Simulation summary

1. W4Ni9 in R-3m, no. 166: PBEsol bulk modulus 282 GPa
2. SnGe13 in Imm2, neutral Ge vacancy (site 3 of 7), 28-atom cell: vdW-DF3-opt2 (remark: doubtful: a label or description may not fit the structure that was computed) density of states within about 0.4 eV of the Fermi level 0.233 states/eV per atom
3. CdBe2HgTe4 in I-42m, no. 121: PET-MAD-S 1.6 (machine-learned potential) elastic constant C44 31.31 GPa, highest zone-centre vibration of the computed cell 439.2 cm⁻¹, energy of mixing from CdHg3Te4 and CdBe3Te4 in the I-42m structure 18.23 meV/atom, Poisson's ratio (Hill average) 0.286, longitudinal speed of sound in a polycrystal 3.599 km/s, transverse speed of sound in a polycrystal 1.969 km/s
4. ZrPd9Sb2 in P4/mmm, no. 123, O(i)⁰ defect, supercell of 24 atoms: PBEsol density of states within about 0.4 eV of the Fermi level 0.425 states/eV per atom
5. La2MnGaO6 in R-3: PBEsol (remark: doubtful: the cell and its end members may not have kept one structure) energy of mixing from LaGaO3 and LaMnO3 in the R-3c structure 34.02 meV/atom
6. Pb2CdS3(100) surface in Immm, no. 71, 8.0 Å thin film: r2SCAN ionization potential 4.82 eV
7. Ti2TaNbO8(010) surface in Immm, no. 71, 9.9 Å thin film: HSE06 theoretical band gap 0.00 eV
8. CuAg3Ga2Al2Te8 in C2, no. 5: GAM theoretical band gap 0.26 eV
9. TiNb2Ge6 in C222, no. 21: r2SCAN elastic Debye temperature 502.4 K
10. theta-Al2O3 in C2/m, H substituting for O (site 1 of 3), 4.17% H: LDA theoretical widest gap near the Fermi level 4.070 eV, theoretical gap between filled and empty levels 0.380 eV [experiment: undoped Al2O3 (θ, C2/m): band gap 7.4 eV]
11. Sr5Pb3F in Fmmm, no. 69, As(Pb) defect (9-fold site), sublattice concentration 1/12: optB88-vdW (remark: doubtful: it includes the strain energy of another functional's geometry) substitution energy -1.29 eV
12. NaBaNb2O6 in Cmmm, no. 65, O(i)⁰ defect, 30-atom cell, μi = μi(pure element): MACE-MPA-0 (machine-learned potential) formation energy -1.58 eV